Relaxed structures from a DFT study of the reaction MoCl4* → MoCl3* + Cl* on Mo(321) precovered with 7.2 CH3 per nm²

They can include metastable forms and reference structures, such as a clean host or a free molecule. Learned potentials proposed many of the starting structures, and made any amorphous part.

A slab (C8H24Mo66), relaxed in rev-vdW-DF2 with the first 30 atoms held:
98
Lattice="9.9571 0 0 -1.9914 11.1768 0 0 0 25" pbc="T T F"
Mo 0 0 6
Mo 7.966 1.863 6
Mo 5.974 3.726 6
Mo 3.983 5.588 6
Mo 1.991 7.451 6
Mo 0 9.314 6
Mo 2.987 0.532 6.841
Mo 0.996 2.395 6.841
Mo 8.961 4.258 6.841
Mo 6.97 6.121 6.841
Mo 4.978 7.983 6.841
Mo 2.987 9.846 6.841
Mo 5.974 1.065 7.683
Mo 3.983 2.927 7.683
Mo 1.991 4.79 7.683
Mo 0 6.653 7.683
Mo 7.966 8.516 7.683
Mo 5.974 10.379 7.683
Mo 8.961 1.597 8.525
Mo 6.97 3.46 8.525
Mo 4.978 5.322 8.525
Mo 2.987 7.185 8.525
Mo 0.996 9.048 8.525
Mo -0.996 10.911 8.525
Mo 3.983 0.266 9.366
Mo 1.991 2.129 9.366
Mo 0 3.992 9.366
Mo 7.966 5.854 9.366
Mo 5.974 7.717 9.366
Mo 3.983 9.58 9.366
Mo 6.993 0.807 10.206
Mo 4.996 2.665 10.207
Mo 3.001 4.529 10.204
Mo 0.999 6.403 10.236
Mo -0.98 8.249 10.214
Mo 6.989 10.121 10.227
Mo 0.045 1.325 11.042
Mo 8.008 3.168 11.044
Mo 6.007 5.04 11.053
Mo 4.005 6.919 11.066
Mo 2.009 8.785 11.075
Mo 0.042 10.618 11.095
Mo 3.01 1.867 11.89
Mo 1.002 3.725 11.88
Mo 8.952 5.594 11.875
Mo 6.974 7.464 11.896
Mo 4.983 9.338 11.855
Mo 3.018 11.14 11.855
Mo 6.001 2.335 12.739
Mo 3.964 4.25 12.745
Mo 1.972 6.055 12.711
Mo 7.966 9.833 12.722
Mo 7.989 0.492 12.773
Mo -0.028 7.943 12.849
Mo 6.94 4.802 13.421
Mo 1.034 1.146 13.502
Mo 8.998 2.97 13.452
Mo 4.96 6.645 13.462
Mo 3.001 8.55 13.576
Mo 1.015 10.458 13.584
Mo 4.039 1.603 14.229
Mo -0.105 5.24 14.348
Mo 7.858 7.146 14.343
Mo 5.9 9.032 14.279
Mo 2.057 3.534 14.369
Mo 4.016 10.951 14.384
H 0.145 7.993 14.915
C 1.076 8.674 14.966
H 1.84 7.908 15.231
C 1.652 0.027 15.442
C 4.256 7.546 15.481
H 0.885 0.852 15.591
H 4.622 6.492 15.644
H -0.864 10.295 15.749
H 0.914 9.241 15.895
C 1.5 5.042 16.033
H 3.313 7.591 16.045
C 3.335 2.737 16.139
H 2.586 5.24 16.057
C 8.466 5.763 16.145
H 1.068 6.07 16.064
H 4.934 8.18 16.102
C 7.321 8.563 16.095
H 6.984 9.635 16.148
H 2.411 0.264 16.202
H 7.358 5.814 16.246
H 4.054 1.894 16.343
H 8.668 4.679 16.305
H 8.399 8.638 16.325
C 6.003 0.049 16.541
H 3.865 3.619 16.526
H 6.402 1.039 16.822
H 2.48 2.507 16.799
H 6.846 8.032 16.937
H 1.2 4.551 16.972
H -1.048 6.323 16.985
H 4.705 10.468 16.96
H 3.037 11.077 17.039
